B<sub>3</sub>Mo<sub>3</sub>Ni (Cmcm), tantalum incorporated on the molybdenum sublattice (15-fold site), 1 of 18 replaced | PBEsol | substitution energy: -0.65 eV
AlFe<sub>6</sub>Ge (P4/mmm), silicon incorporated on the germanium sublattice, 1 of 4 replaced | r²SCAN | substitution energy: -0.51 eV
IrMn<sub>2</sub>N (P-6m2), iron incorporated on the manganese sublattice, 1 of 18 replaced | r2SCAN+rVV10 (remark: doubtful: it includes the strain energy of another functional's geometry) | substitution energy: 0.74 eV
InAl7As8 (R3m), Ga substituting for Al (site 2 of 7), 1 in 21 | LDA (remark: doubtful: it includes the strain energy of another functional's geometry) | substitution energy: 0.37 eV
Ti3Zn3N (Fd-3m), In substituting for Zn (6-fold site), 1 in 12 | r²SCAN | substitution energy: 0.56 eV
AuGaZr (Pnma), zinc incorporated on the gallium sublattice, 1 of 8 replaced | PBEsol (remark: doubtful: the cells may differ in a second way, such as a distortion that only some of them made, so their differences needn't come from the stated change) | substitution energy: 1.14 eV
As<sub>2</sub>InPd<sub>7</sub>Sb<sub>2</sub> (C2/m), phosphorus incorporated on the arsenic sublattice, 1 of 8 replaced | r²SCAN | substitution energy: -0.23 eV
MgZrRhIn (F-43m), Sc substituting for Zr, 1 in 16 | r²SCAN | substitution energy: 0.16 eV
CoIrZr<sub>2</sub> (P4/mmm), niobium incorporated on the zirconium sublattice, 1 of 16 replaced | HSE06 (remark: not the ground state) | substitution energy: 0.99 eV
Co<sub>2</sub>PtTe<sub>4</sub> (I4<sub>1</sub>/amd), phosphorus incorporated on the tellurium sublattice, 1 of 16 replaced | r²SCAN | substitution energy: 0.42 eV
InAl4PAs4 (R3m), Se substituting for As (site 3 of 4), 1 in 16 | r2SCAN+rVV10 | substitution energy: 0.53 eV
AgTi<sub>3</sub> (P4/nmm), cadmium incorporated on the silver sublattice, 1 of 8 replaced | r²SCAN | substitution energy: -0.20 eV
Nb6IrNi (Pm-3), Au substituting for Ir, 1 in 4 | PET-OMat-S (machine-learned potential) | substitution energy: 1.39 eV
iridium diphosphide (P2<sub>1</sub>/c), ruthenium incorporated on the iridium sublattice, 1 of 12 replaced | HSE06 | substitution energy: 1.16 eV
HfS<sub>2</sub>SnTe<sub>2</sub> (Imma), antimony incorporated on the tellurium sublattice, 1 of 8 replaced | rev-vdW-DF2 | substitution energy: 1.12 eV
rhombohedral perovskite CuLaO<sub>3</sub>, hafnium incorporated on the lanthanum sublattice, 1 of 8 replaced | optPBE-vdW (remark: doubtful: it includes the strain energy of another functional's geometry) | substitution energy: -0.19 eV
Al<sub>3</sub>As<sub>7</sub>Ga<sub>2</sub>In<sub>2</sub> (Cm), cadmium incorporated on the aluminum sublattice (site 3 of 3), 1 of 9 replaced | HSE06 (remark: doubtful: it includes the strain energy of another functional's geometry) | substitution energy: 1.69 eV
AsNbPTa (Cc), lead incorporated on the arsenic sublattice (site 1 of 2), 1 of 8 replaced | r²SCAN | substitution energy: 3.45 eV
Sn3O4 (P21/c), Tl substituting for Sn (3-fold site), 1 in 12 | PET-OMat-S (machine-learned potential) (remark: doubtful: it includes the strain energy of another functional's geometry) | substitution energy: 1.81 eV
AuIn<sub>3</sub>Ti<sub>4</sub> (P4/mmm), aluminum incorporated on the indium sublattice (site 2 of 2), 1 of 12 replaced | r²SCAN | substitution energy: -0.26 eV
Cu<sub>2</sub>HgS<sub>3</sub>SnTe (Cm), selenium incorporated on the sulfur sublattice (site 2 of 2), 1 of 12 replaced | HSE06 | substitution energy: -0.01 eV
RuAl2 (Fddd), In substituting for Al, 1 in 32 | r²SCAN | substitution energy: 1.68 eV
ordered In<sub>0.5</sub>Ga<sub>0.5</sub>S (I4/mcm), cadmium incorporated on the gallium sublattice, 1 of 8 replaced | PET-OMat-S (machine-learned potential) | substitution energy: 0.81 eV
BaPt4Si4 (I4/m), Cs substituting for Ba, 1 in 4 | PBEsol | substitution energy: 1.81 eV
ordered MgS<sub>0.25</sub>Te<sub>0.75</sub> (Pmn2<sub>1</sub>), arsenic incorporated on the sulfur sublattice, 1 of 4 replaced | LDA (remark: doubtful: it includes the strain energy of another functional's geometry) | substitution energy: 3.36 eV
double perovskite strontium aluminum niobate, scandium incorporated on the niobium sublattice, 1 of 4 replaced | MACE-MPA-0 (machine-learned potential) | substitution energy: 1.90 eV
FeIr<sub>3</sub> (P4/mmm), tungsten incorporated on the iron sublattice, 1 of 8 replaced | optB88-vdW (remark: doubtful: it includes the strain energy of another functional's geometry) | substitution energy: -1.29 eV
AuNiSb (F-43m), Ag substituting for Au, 1 in 8 | rev-vdW-DF2 (remark: doubtful: it includes the strain energy of another functional's geometry) | substitution energy: 0.14 eV
Se<sub>8</sub>Sn<sub>2</sub>TiZr (P3m1), bismuth incorporated on the tin sublattice (site 2 of 2), 1 of 6 replaced | HSE06+D3(BJ) (remark: doubtful: it includes the strain energy of another functional's geometry) | substitution energy: 1.37 eV
AlPd<sub>5</sub>Y (P4/mmm), silver incorporated on the palladium sublattice (12-fold site), 1 of 20 replaced | r²SCAN | substitution energy: 0.51 eV
As<sub>3</sub>S<sub>4</sub>Sc<sub>8</sub>Se (R-3m), tellurium incorporated on the sulfur sublattice (site 1 of 2), 1 of 8 replaced | r²SCAN | substitution energy: 2.36 eV
Ag<sub>2</sub>HgS<sub>2</sub>SnTe<sub>2</sub> (C2), arsenic incorporated on the sulfur sublattice, 1 of 8 replaced | r2SCAN+D3(BJ) (remark: doubtful: it includes the strain energy of another functional's geometry) | substitution energy: 1.19 eV